Simulation summary

Cs<sub>2</sub>KLi<sub>3</sub>Se<sub>3</sub>O<sub>12</sub> (Imm2) was studied in r2SCAN+D3(BJ)-ATM (remark: doubtful: the cell and its end members may not have kept one structure), where its alloy formation enthalpy from the F-43m parent compounds CsLiSeO<sub>4</sub> and KLiSeO<sub>4</sub> equals 0.113 meV/atom.